At the DFT-r2SCAN level, an O atom (bonded to 4 In; 2.82 Å from the defect) at interstitial H (charge +1; as a hydroxyl; nearest metals Zn at 2.4 Å, In at 2.7 Å, In at 2.7 Å, Zn at 2.8 Å and In at 2.9 Å) in amorphous InZnO_x (In/Zn = 2/1) (remark: such values missed their lab check; a learned potential made the glass; includes a lasting rearrangement of the glass) shows a quadrupole coupling C_Q of ¹⁷O of 2.17 MHz and a field-gradient asymmetry η of 0.33.
At the DFT-r2SCAN level, an O atom (bonded to 2 Ga and 2 Zn; 3.61 Å from the defect) at interstitial H (charge -1; as H on metal; nearest metals Ga at 1.7 Å, Zn at 1.7 Å, Ga at 2.5 Å, Zn at 2.7 Å and Ga at 3.0 Å) in a-In–Ga–Zn–O with cation ratio In:Ga:Zn = 1:2:1 (remark: such values missed their lab check; a learned potential made the glass; usually not the lowest form at this charge; includes a lasting rearrangement of the glass; the sign means little, as η is near 1) shows a quadrupole coupling C_Q of ¹⁷O of 3.78 MHz and a field-gradient asymmetry η of 0.94.
At the HSE06 on r²SCAN geometries level, an O atom (bonded to 2 In and 1 Ga; 3.04 Å from the defect) at an O vacancy (charge 0; the missing O was bonded to 2 In and 2 Ga; nearest metals Ga at 1.8 Å, In at 1.9 Å, Ga at 2.2 Å, In at 2.7 Å and Ga at 3.3 Å) in amorphous InGaO_x (In/Ga = 3/1) (remark: such values missed their lab check; a learned potential made the glass; it may ionize in a larger cell) shows a quadrupole coupling C_Q of ¹⁷O of 5.02 MHz.
According to DFT-r2SCAN, an O atom (bonded to 4 In at 2.11 to 2.36 Å) in a-In–Ga–Zn–O with cation ratio In:Ga:Zn = 3:1:1 (defect-free, quenched sample 1) (remark: such values missed their lab check; a learned potential made the glass) has a quadrupole coupling C_Q of ¹⁷O of 2.90 MHz and a field-gradient asymmetry η of 0.54.
At the DFT-r2SCAN level, an O atom (bonded to 1 In, 1 Ga and 2 Zn; 3.12 Å from the defect) at interstitial H (charge +1; as a hydroxyl; nearest metals Ga at 2.4 Å, Zn at 2.5 Å, Ga at 2.7 Å, Ga at 3.4 Å and Zn at 3.5 Å) in low-density a-InGaZnO4 (ρ = 5.24 g/cm³) (remark: such values missed their lab check; a learned potential made the glass; the sign means little, as η is near 1) shows a quadrupole coupling C_Q of ¹⁷O of 1.62 MHz and a field-gradient asymmetry η of 0.90.
At the LAK on r²SCAN geometries level, an O atom (bonded to 3 In and 1 Zn; 3.01 Å from the defect) at an O vacancy (charge 0; the missing O was bonded to 3 In; nearest metals In at 1.9 Å, In at 2.5 Å, In at 2.5 Å, In at 3.1 Å and In at 3.3 Å) in amorphous In-Zn oxide (In:Zn = 5:1) (remark: such values missed their lab check; a learned potential made the glass; it may ionize in a larger cell) shows a quadrupole coupling C_Q of ¹⁷O of -2.57 MHz.
According to r²SCAN with semicore states, an O atom (bonded to 3 Ga and 1 Zn at 1.86 to 2.09 Å) in a-In–Ga–Zn–O with cation ratio In:Ga:Zn = 1:3:2 (defect-free, quenched sample 5) (remark: such values missed their lab check; a learned potential made the glass) has a quadrupole coupling C_Q of ¹⁷O of -2.09 MHz.
At the DFT-r2SCAN level, an O atom (bonded to 1 Ga and 2 Zn at 1.80 to 2.03 Å) in amorphous GaZnO_x (Ga/Zn = 1/1) (defect-free, quenched sample 2) (remark: such values missed their lab check; a learned potential made the glass) shows a quadrupole coupling C_Q of ¹⁷O of 5.01 MHz and a field-gradient asymmetry η of 0.35.